HSE06 predicts that the (010) surface plane of Zr3NbN3 (space group Cmcm) (9.0 Å thick film) has a N(E) within ~0.2 eV of EF of 0.417 states/eV per atom.